When the recoil ejection of Cl from the surface of chlorinated m-HfO2(-111) with 2.3 terminal Cl and 6.9 bridging Cl per nm² (kick along the outward normal to the Cl atom, which has 3 Cl-Hf bonds to the surface and lies 0.47 Å below the highest atom, 1.31 nm² cell at 0 K, one trajectory after a recoil of 5.999 eV) is calculated with r2SCAN molecular dynamics (remark: the fragment may still share charge with the slab where its flight was stopped), the ΔPE at 9.34 fs is 0.70 eV, the ΔPE at 19.93 fs is 1.83 eV, the ΔPE at 32.05 fs is 2.76 eV, the ΔPE at 43.55 fs is 3.32 eV, the ΔPE at 59.26 fs is 3.90 eV and the ΔPE at 76.92 fs is 4.24 eV. When the recoil ejection of Si from the surface of reconstructed, unterminated β-Si3N4(0001) slab (kick along the outward normal to the Si atom, which has 4 Si-N bonds to the surface and lies 0.61 Å below the highest atom, 1.50 nm² cell at 0 K, one trajectory after a recoil of 19.68 eV) is calculated with r2SCAN molecular dynamics, the ΔPE at 43.07 fs is 13.23 eV, the ΔPE at 53.1 fs is 14.03 eV, the ΔPE at 66.2 fs is 15.00 eV, the ΔPE at 80.64 fs is 15.87 eV and the ΔPE at 100.58 fs is 15.81 eV. We ran r2SCAN molecular dynamics on the recoil ejection of AlF from the surface of fluorinated α-phase Al2O3(0001), 5.1 terminal and 5.1 bridging fluorine atoms per square nanometre (kick along the outward normal to the group AlF as a whole with ligands that it shared with its neighbours, which has 5 Al-O and 2 F-Al bonds to the surface and whose Al lies 3.24 Å below the highest atom, 1.37 nm² cell at 0 K, one trajectory after a recoil of 33.07 eV) and found that its ΔPE at 4.61 fs is 2.55 eV, its ΔPE at 9.43 fs is 5.50 eV, its ΔPE at 13.72 fs is 7.30 eV, its ΔPE at 19.09 fs is 8.26 eV, its ΔPE at 24.79 fs is 9.13 eV and its ΔPE at 31.21 fs is 10.20 eV. We ran r2SCAN molecular dynamics on one impact of a neutral 25 eV He atom on clean (100) surface of tungsten (incident along the normal, on a line that passes 1.81 Å from W at the top and 1.89 Å from W at the top, slab at 0 K, depths below the host's highest atom, negative above it) (remark: the total energy wasn't well conserved; one trajectory, not a mean) and found that its ΔPE at 169.1 fs is 8.09 eV, its ΔPE at 214.8 fs is 9.34 eV and its ΔPE at 508.8 fs is 6.44 eV. We ran r2SCAN molecular dynamics on the recoil ejection of Zn from the surface of unterminated wurtzite-phase ZnO(10-10) (kick 50° from the outward normal at a random open azimuth to the Zn atom, which has 3 Zn-O bonds to the surface and lies 0.34 Å below the highest atom, 1.34 nm² cell at 0 K, one trajectory after a recoil of 10.81 eV) (remark: may be off, as the trajectory didn't conserve energy well) and found that its ΔPE at 14.52 fs is 1.77 eV, its ΔPE at 29.77 fs is 4.13 eV, its ΔPE at 45.56 fs is 5.38 eV, its ΔPE at 65.9 fs is 6.47 eV, its ΔPE at 94.42 fs is 6.89 eV and its ΔPE at 127.39 fs is 7.09 eV. We ran r2SCAN molecular dynamics on the recoil ejection of S2MoF3 from the surface of monolayer of MoS2, then modified (added F: 2.9 per nm²) (kick along the outward normal to the group S2MoF3 as a whole, which has 2 S-Mo bonds to the surface and whose S lies 3.93 Å below the highest atom, 1.40 nm² cell at 0 K, one trajectory after a recoil of 4.113 eV) and found that its ΔPE at 27.66 fs is 0.59 eV, its ΔPE at 60.35 fs is 1.56 eV, its ΔPE at 99.58 fs is 2.56 eV and its ΔPE at 158.42 fs is 2.97 eV. We ran r2SCAN molecular dynamics on one impact of a neutral 25 eV Ar atom on α-cristobalite SiO2(101) at a coverage of 4.9 Cl/nm² (incident along the normal, aimed at a point 0.1 Å from the highest Si atom, on a line that passes 0.79 Å from Cl 1.9 Å above the top and 0.10 Å from Si at the top, slab at 0 K, depths below the host's highest atom, negative above it) (remark: one trajectory, not a mean) and found that its ΔPE at 40.1 fs is 2.52 eV, its ΔPE at 51 fs is 5.04 eV, its ΔPE at 74.7 fs is 11.51 eV, its ΔPE at 131 fs is 14.78 eV, its ΔPE at 242 fs is 11.95 eV and its ΔPE at 315.5 fs is 11.40 eV. When one impact of a neutral 25 eV Ar atom on bare Ge(100)-p(2×2) surface with asymmetric dimers (incident along the normal, aimed at a point 0.1 Å from the highest Ge atom, on a line that passes 0.10 Å from Ge at the top and 1.87 Å from Ge 1.6 Å below the top, slab at 0 K, depths below the host's highest atom, negative above it) is calculated with r2SCAN molecular dynamics (remark: one trajectory, not a mean), the ΔPE at 1.2 fs is 0.01 eV, the ΔPE at 7.1 fs is 0.13 eV, the ΔPE at 13.1 fs is 0.94 eV, the ΔPE at 19.2 fs is 4.38 eV, the ΔPE at 26.6 fs is 15.85 eV and the ΔPE at 31.3 fs is 8.50 eV. We ran r2SCAN molecular dynamics on the recoil ejection of F from the surface of fluorinated rutile GeO2(110), with 5.6 terminal F and 5.6 bridging F per nm² (kick along the outward normal to the F atom, which has 1 F-Ge bond to the surface and is outermost, 1.07 nm² cell at 0 K, one trajectory after a recoil of 5.418 eV) and found that its ΔPE at 7.73 fs is 1.74 eV, its ΔPE at 17.91 fs is 3.49 eV, its ΔPE at 32.6 fs is 4.40 eV, its ΔPE at 50.59 fs is 4.82 eV and its ΔPE at 74.58 fs is 5.01 eV. We ran r2SCAN molecular dynamics on the recoil ejection of Mo from the surface of bare Mo(211) (kick along the outward normal to the Mo atom, which has 12 Mo-Mo bonds to the surface and lies 1.05 Å below the highest atom, 0.97 nm² cell at 0 K, one trajectory after a recoil of 9.333 eV) and found that its ΔPE at 107.24 fs is 6.47 eV, its ΔPE at 132.96 fs is 7.27 eV, its ΔPE at 164.48 fs is 7.83 eV, its ΔPE at 200.41 fs is 8.19 eV and its ΔPE at 242.41 fs is 8.32 eV. We ran r2SCAN molecular dynamics on the recoil ejection of H from the surface of pristine Si(100) in the p(2×2) buckled-dimer reconstruction after an uptake of 6.8 HF nm⁻² (kick along the outward normal to the H atom, which has 1 H-Si bond to the surface and lies 1.88 Å below the highest atom, 1.18 nm² cell at 0 K, one trajectory after a recoil of 3.729 eV) and found that its ΔPE at 42.91 fs is 3.55 eV, its ΔPE at 53.41 fs is 3.54 eV and its ΔPE at 62.41 fs is 3.54 eV. We ran r2SCAN molecular dynamics on one impact of a neutral 25 eV Ar atom on clean TiN(100) (incident along the normal, on a line that passes 0.63 Å from N at the top and 1.49 Å from Ti 0.2 Å below the top, slab at 0 K, depths below the host's highest atom, negative above it) (remark: one trajectory, not a mean) and found that its ΔPE at 1.2 fs is -0.03 eV, its ΔPE at 7.1 fs is -0.01 eV, its ΔPE at 13 fs is 0.42 eV, its ΔPE at 19.1 fs is 3.03 eV, its ΔPE at 26 fs is 9.26 eV and its ΔPE at 32.6 fs is 14.74 eV. We ran r2SCAN molecular dynamics on the recoil ejection of H from the surface of GaAs(110), with one OH on each top Ga and one H on each top As (kick along the outward normal to the H atom, which has 1 H-O bond to the surface and is outermost, 1.35 nm² cell at 0 K, one trajectory after a recoil of 6.189 eV) and found that its ΔPE at 1.63 fs is 1.57 eV, its ΔPE at 3.69 fs is 3.69 eV, its ΔPE at 7.06 fs is 4.70 eV, its ΔPE at 12.51 fs is 5.07 eV and its ΔPE at 19.84 fs is 5.23 eV. When the recoil ejection of N from the surface of initially bare Cu(110), then modified (added N: 1.4 per nm²) (kick along the outward normal to the N atom, which has 5 N-Cu bonds to the surface and is outermost, 0.72 nm² cell at 0 K, one trajectory after a recoil of 4.789 eV) is calculated with r2SCAN molecular dynamics, the ΔPE at 6.83 fs is 0.84 eV, the ΔPE at 14.98 fs is 2.53 eV, the ΔPE at 26.64 fs is 3.71 eV, the ΔPE at 40.11 fs is 4.13 eV and the ΔPE at 62.56 fs is 4.35 eV. We ran r2SCAN molecular dynamics on one impact of a neutral 50 eV Ar atom on bare MgO(100) (incident along the normal, aimed at a point 0.1 Å from the middle of the widest gap between the top atoms, on a line that passes 1.40 Å from O at the top and 1.45 Å from Mg at the top, slab at 0 K, depths below the host's highest atom, negative above it) (remark: the total energy wasn't well conserved; one trajectory, not a mean) and found that its ΔPE at 22.9 fs is 20.10 eV, its ΔPE at 30 fs is 16.06 eV, its ΔPE at 109.2 fs is 33.07 eV, its ΔPE at 213.6 fs is 28.14 eV, its ΔPE at 360.5 fs is 21.94 eV and its ΔPE at 486.5 fs is 19.98 eV. We ran r2SCAN molecular dynamics on the recoil ejection of Cl from the surface of GaN(0001), with three Cl for every four top Ga atoms (kick along the outward normal to the Cl atom, which has 1 Cl-Ga bond to the surface and is outermost, 1.05 nm² cell at 0 K, one trajectory after a recoil of 4.642 eV) and found that its ΔPE at 10.46 fs is 0.85 eV, its ΔPE at 23.32 fs is 1.99 eV, its ΔPE at 38.99 fs is 2.88 eV, its ΔPE at 55.83 fs is 3.44 eV and its ΔPE at 75.48 fs is 3.66 eV. We ran r2SCAN molecular dynamics on one impact of a neutral 15 eV Ar atom on clean (0001) surface of ruthenium (incident along the normal, on a line that passes 0.77 Å from Ru at the top and 1.30 Å from Ru 2.0 Å below the top, slab at 0 K, depths below the host's highest atom, negative above it) (remark: one trajectory, not a mean) and found that its ΔPE at 1.3 fs is -0.03 eV, its ΔPE at 8.9 fs is -0.02 eV, its ΔPE at 16.6 fs is 0.15 eV, its ΔPE at 24.3 fs is 1.25 eV, its ΔPE at 35.2 fs is 10.05 eV and its ΔPE at 52.2 fs is 5.39 eV. We ran r2SCAN molecular dynamics on the recoil ejection of SiO from the surface of Si0.5Ge0.5 (100) (2×1) dimer-reconstructed surface, one H per dimer atom, with 3.3 extra O/nm² (kick along the outward normal to the group SiO as a whole with ligands that it shared with its neighbours, which has 3 Si-Ge and 1 O-Si bonds to the surface and whose Si lies 3.54 Å below the highest atom, 1.22 nm² cell at 0 K, one trajectory after a recoil of 14.81 eV) and found that its ΔPE at 69.55 fs is 9.08 eV, its ΔPE at 80.13 fs is 8.68 eV, its ΔPE at 92.13 fs is 8.81 eV, its ΔPE at 104.11 fs is 9.12 eV, its ΔPE at 115.8 fs is 8.41 eV and its ΔPE at 127.72 fs is 8.41 eV. When the recoil ejection of O from the surface of Ir(111), with a quarter layer of O in fcc hollows (2×2) (kick along the outward normal to the O atom, which has 3 O-Ir bonds to the surface and is outermost, 1.02 nm² cell at 0 K, one trajectory after a recoil of 4.96 eV) is calculated with r2SCAN molecular dynamics, the ΔPE at 7.31 fs is 1.44 eV, the ΔPE at 17.17 fs is 3.48 eV, the ΔPE at 32.47 fs is 4.22 eV and the ΔPE at 50.47 fs is 4.42 eV. We ran r2SCAN molecular dynamics on the recoil ejection of O from the surface of bare bixbyite Y2O3(111) (kick along the outward normal to the O atom, which has 4 O-Y bonds to the surface and lies 1.36 Å below the highest atom, 1.94 nm² cell at 0 K, one trajectory after a recoil of 11.09 eV) and found that its ΔPE at 42.55 fs is 7.95 eV, its ΔPE at 52.71 fs is 8.52 eV, its ΔPE at 63.98 fs is 8.92 eV and its ΔPE at 74.17 fs is 9.08 eV. When the recoil ejection of Cl from the surface of chlorinated rutile TiO2(110), with 2.6 terminal Cl and 2.6 bridging Cl per nm² (kick along the outward normal to the Cl atom, which has 1 Cl-Ti bond to the surface and is outermost, 1.15 nm² cell at 0 K, one trajectory after a recoil of 4.646 eV) is calculated with r2SCAN molecular dynamics, the ΔPE at 10.49 fs is 0.92 eV, the ΔPE at 23.58 fs is 2.14 eV, the ΔPE at 40.05 fs is 3.04 eV, the ΔPE at 58.05 fs is 3.57 eV and the ΔPE at 82.05 fs is 3.92 eV. We ran r2SCAN molecular dynamics on the recoil ejection of ZnCl from the surface of reconstructed amorphous InGaZnO4 with OH, then OH replaced by Cl at 6.9 per nm² (kick along the outward normal to the group ZnCl as a whole with ligands that it shared with its neighbours, which has 3 Zn-O, 1 Zn-Cl and 2 Cl-Zn bonds to the surface and whose Zn lies 1.70 Å below the highest atom, 1.16 nm² cell at 0 K, one trajectory after a recoil of 13.2 eV) (remark: a learned potential made the glass) and found that its ΔPE at 10.25 fs is 0.99 eV, its ΔPE at 21.63 fs is 2.33 eV, its ΔPE at 33.74 fs is 2.91 eV, its ΔPE at 46.46 fs is 3.32 eV, its ΔPE at 59.17 fs is 4.41 eV and its ΔPE at 71.74 fs is 5.08 eV.